Calculated properties

the reaction Ru(hfac)2(CO)2(g) + SiH(CH3)3(g) → Ru(s) + SiH3OC(CF3)(CHC(CF3)(O))(g) + Hhfac(g) + 3/2 C2H4(g) + 2 CO(g), Hhfac: hexafluoroacetylacetone (enol), hfac: hexafluoroacetylacetonate
functional: ωB97M(2) with measured sublimation enthalpies
remark: the same calculation in ωB97M-V missed its lab check
ΔH(298 K) of reaction: 4.06 eV

reaction 6 AlH3(N(CH3)3)(g) + 2 WOF4(g) → W(s) + WO2F2(g) + 6 AlF(g) + 6 N(CH3)3(g) + 9 H2(g)
functional: CCSD(T) with measured sublimation enthalpies
ΔH(298 K) of reaction: 3.81 eV

reaction Pt(acac)2(g) + 6 O2(g) → Pt(s) + 6 CO2(g) + 4 CO(g) + 7 H2(g), acac: acetylacetonate
functional: ωB97M-V with measured sublimation enthalpies
remark: this method missed its lab check
ΔH(298 K) of reaction: -22.06 eV

the reaction Rh(hfac)(CO)2(g) + 5/2 H2(g) + 5 O2(g) → Rh(s) + 7 CO2(g) + 6 HF(g), hfac: hexafluoroacetylacetonate
functional: ωB97M-V with measured sublimation enthalpies
remark: this method missed its lab check
ΔH(298 K) of reaction: -25.61 eV